DFT results

α-cristobalite SiO<sub>2</sub>(101) surface with 4.9 single silanol groups/nm², reaction O-Zr(MeCp)2(OMe)* + H2O → O-Zr(MeCp)2(OH)* + MeOH (co-reactant's ligand exchange; following O-H* + Zr(MeCp)2Me(OMe) → O-Zr(MeCp)2(OMe)* + CH4; the grafted Zr is bonded to one O of the surface), periodic cell with a 1.63 nm² cross section
functional: r2SCAN+rVV10
Hirshfeld charge on the reacting H atom in the transition state: 0.08 e
ε<sub>HOMO</sub> of the product slab relative to the vacuum level after removal of any volatile product: -5.62 eV
vacuum-aligned lowest empty level of the slab after reaction and purge of any gaseous product: -1.36 eV
μ<sub>after</sub> − μ<sub>before</sub> for the surface in this step (per cell, outward component, without any gaseous product): -0.02 e Å